| Crystal | Case | Theory | Remark | Result |
|---|---|---|---|---|
| unsupported 6-cation-layer ZrO2 (100) slab cleaved from the monoclinic P21/c phase | 1 H2O adsorbed on each surface per 28 Å² cell | r2SCAN on r2SCAN+rVV10 geometries | not checked against measurements; sensitive to the arrangement of H | absolute electrostatic potential energy difference between the vacuum regions on either side of the slab 0.00 eV |
| unsupported 6-cation-layer HfO2 (001) slab cleaved from the monoclinic P21/c phase | 2 HF adsorbed on each surface per 26 Å² cell | LDA on r2SCAN+rVV10 geometries | not checked against measurements; sensitive to the arrangement of H | absolute electrostatic potential energy difference between the vacuum regions on either side of the slab 0.55 eV |
| unsupported 6-cation-layer Hf0.5Zr0.5O2 (100) slab cleaved from the monoclinic P21/c phase | cations ordered in alternating Hf and Zr planes, 1 HF per surface, in-plane cell area 27 Å² | HSE06 on r2SCAN+rVV10 geometries | not checked against measurements; sensitive to the arrangement of H | absolute electrostatic potential energy difference between the vacuum regions on either side of the slab 0.00 eV; ionisation energy minus that of the adsorbate-free film (taken from the bulk valence band edge, mean of both sides) 0.51 eV |